Simulation summary

We ran HSE06 on Sc2ZrIn (P4/mmm, tetragonal) and found that its bulk modulus B is 76 GPa.
When cadmium(II) selenide (CdSe) (R3m, rhombohedral) is calculated with r²SCAN+SOC (remark: doubtful: it includes the strain energy of another functional's geometry), the E_form is -0.76 eV per atom. Measurements on CdSe (P63mc) find a formation enthalpy of -32.6 kcal/mol, or -0.707 eV/atom (300 K).
When Ca2SnSb2 (Immm, orthorhombic) is calculated with optB86b-vdW, the volume is 29.1 A^3/atom.
We ran PBEsol on IrAl (Pm, monoclinic) (same cell size and shape as AgAl) (remark: doubtful: the average over energy may be far from the value at the Fermi level itself, and can even change the other way) and found that its average DOS within approximately ±0.2 eV of the Fermi level is 0.401 states/eV per atom.
When TiSi3C4 (P3m1, trigonal) (uniaxial strain ε = +0.8% along [0001]) is calculated with MS-B86bl, the calculated smallest valence-to-conduction band gap at the same k-point is 1.498 eV.
We ran PBEsol on nickel orthogermanate (Ni2GeO4) (Fd-3m, cubic) (under biaxial strain of +2% in the (001) plane) and found that its volume is 10.0 A^3/atom.
We ran revPBE0+SOC on BaCaAg2As2 (P-3m1) and found that its volume is 25.6 A^3/atom.
We ran LDA on ordered Ga2S2Te0.5Se0.5 (Imm2, orthorhombic) and found that its bulk modulus B is 30 GPa.
When VNiPt2 (P4/mmm) is calculated with rev-vdW-DF2+SOC, the net spin moment is 0.28 μ_B/atom.
We ran r2SCAN on RuAl2 (Fddd) (-1.5% uniaxial strain along [010]) and found that its strain energy is 3.217 meV atom⁻¹ and its tension-positive uniaxial stress is -5.095 GPa.
We ran HISS+SOC on LaY2In (Pmm2, orthorhombic) and found that its average DOS within approximately ±0.2 eV of the Fermi level is 0.961 states/eV per atom and its average v_F is 2.809 10⁵ m/s.
We ran HSE06 on AlBN2 (R3m) (at 5 GPa) and found that its calculated energy band gap is 4.19 eV.